{"formula": "Hf4C2BiSb", "sg": "P-6m2", "xc": "r²SCAN", "width of hyperbolic range [eV]": 0.00, "mean interband ε2 from 800 to 2500 nm": 29}